DFT results

crystal & space group & method & result \\
\hline
C₂HCl₅ & P2₁/c & r2SCAN+rVV10 shifted to the HSE06 gap & refractive index for 589 nm light polarised at an angle of 28° to the a-axis 1.65; principal refractive index at 589 nm (axis inclined 47° to c) 1.78; refractive index nb at 589 nm 1.80 \\
Br₆CdCsRh & P312 & r2SCAN+rVV10 shifted to the HSE06 gap & n(E ⊥ c) at 589 nm 2.02; nc(589 nm) 1.96 \\